Simulation summary

## InGaZnO4 (R3m) with Ti on 4% of the In sites (4.9×10²⁰ cm⁻³), crystal with Ga and Zn in separate layers, periodic array of neutral dopants, at the undoped r2SCAN lattice, no spin-orbit coupling
LAK on r2SCAN geometries results
remark: not checked against measurements
spectral weight kept by the unfolded band (at the Fermi surface): 64 %
share of the band on Ti (at the Fermi surface): 26 %
share of the band on the replaced atom before doping (at the Fermi surface): 1.1 %

## Tl-doped Si3Ge (P-4m2, 1.5×10²¹ cm⁻³, 4.17% of Si sites substituted), ordered (non-random) alloy, ordered array of neutral dopants, site adjacent to 2 Si and 2 Ge atoms, undoped-host r2SCAN cell, site point group C2v, SOC off
TASK on r2SCAN geometries results
remark: not checked against measurements; another form is close in energy, and other methods may prefer it; the band is ill-defined at some k-points
spectral weight kept by the unfolded band (at the Fermi surface): 64 %
share of the band on Tl (at the Fermi surface): 12 %
share of the band on the replaced atom before doping (at the Fermi surface): 2.8 %

## Cd-doped GaAlAs2 (P-4m2, 1.4×10²¹ cm⁻³, 12.5% of Al sites substituted), chemically ordered alloy, periodic neutral impurities, r2SCAN lattice of the undoped host, spin-orbit coupling neglected
TASK on r2SCAN geometries results
remark: not checked against measurements
spectral weight kept by the unfolded band (at the Fermi surface): 66 %
share of the band on Cd (at the Fermi surface): 7.2 %
share of the band on the replaced atom before doping (at the Fermi surface): 1.0 %